First-principles data

Task: estimate the r2SCAN+U result for Na4Mn2P2O7F6 (space group P2/c, no. 13).
Answer: P-site Vzz 5.61 ×10²¹ V/m² and (Vxx − Vyy)/Vzz at the P site 0.53

Q: What does r2SCAN+rVV10 give for NpLiCsS3 (space group Cmcm, no. 63)?
A: The energy separation to the next valence band of the same spin is 0.03 eV.

Q: What does r2SCAN give for ReBaO4 (space group I41/a, no. 88)?
A: The nearest-neighbour Re–O distance is 1.78 angstrom and the nearest-neighbour Ba–O distance is 2.74 angstrom.

Task: estimate the r2SCAN result for the 121Sb Mössbauer effect in Co2LaSb2 (space group I4/mmm, no. 139).
Answer: quadrupolar coupling constant at the Sb nucleus -9.05 mm/s, Sb-site Vzz 20.6 ×10²¹ V/m² and (Vxx − Vyy)/Vzz at the Sb site 0.00

Q: What does r2SCAN give for CoFeBaAs2 (space group I-4m2, no. 119)?
A: The Ba-site Vzz is -6.74 ×10²¹ V/m², the (Vxx − Vyy)/Vzz at the Ba site is 0.13, the magnitude of the Ba quadrupole coupling constant is 38.5 MHz, the highest NQR transition frequency for Ba is 19.3 MHz, the Fe-site Vzz is 1.04 ×10²¹ V/m² and the (Vxx − Vyy)/Vzz at the Fe site is 0.58.

Q: What does r2SCAN give for AlZn2Au4Sc (space group R-3m, no. 166)?
A: The C11 is 190 GPa, the C12 is 108 GPa, the C13 is 98.5 GPa, the C33 is 116 GPa, the C44 is 21.3 GPa and the C14 is -8.6 GPa.

Task: estimate the r2SCAN result for the 197Au Mössbauer effect in AuNi4Ho (space group F-43m, no. 216).
Answer: ΔEQ(Au) 0.00 mm/s

Task: estimate the r2SCAN result for TlSr2AtO6 (space group R3).
Answer: Tl-site Vzz 4.36 ×10²¹ V/m², (Vxx − Vyy)/Vzz at the Tl site 0.00, At-site Vzz -1.57 ×10²¹ V/m² and (Vxx − Vyy)/Vzz at the At site 0.00

Q: What does r2SCAN+U give for manganese(II) tellurite (space group Pnma, no. 62)?
A: The shear modulus G is 44.5 GPa, the Young's modulus is 114 GPa, the Poisson's ratio (μ) is 0.28, the mass per unit volume is 5.83 g/cc, the bulk modulus is 85.3 GPa and the A^U is 0.37.

Q: What does r2SCAN give for Pd4Pt3Ag (space group C2/m)?
A: The free-carrier plasma frequency is 4.08 eV, the root mean square (RMS) electron velocity on the Fermi surface is 2.72 ×10⁵ m/s, the figure of merit ρ0λ is 10.6 ×10⁻¹⁶ Ω m², the min. plasma freq. is 3.86 eV, the largest principal value of ωp is 4.33 eV and the electrical resistivity times electron mean free path (ρ·λ) for transport along the best axis is 9.38 ×10⁻¹⁶ Ω m².

Q: What does r2SCAN give for ScRhAs (space group P-62m)?
A: The mean Bader basin volume V_Bader of Sc is 10.7 Å^3, the mean Bader basin volume V_Bader of Rh is 18.7 Å^3 and the mean Bader basin volume V_Bader of As is 19.6 Å^3.

Q: What does r2SCAN give for Ag2LiPO4 (space group I-4, no. 82)?
A: The electron mass m* in the basal (ab) plane is 0.46 mₑ and the electron mass parallel to the c-axis is 0.55 mₑ.